r2SCAN run on Mo (space group Im-3m), pair of boron and hydrogen interstitials, 108-site cell, d(B–H) = 3.60 Å, 1 host neighbor in common, CN(B–Mo) = 6, CN(H–Mo) = 4 (remark: not checked against measurements) finished: binding energy (positive for attraction) = 0.082 eV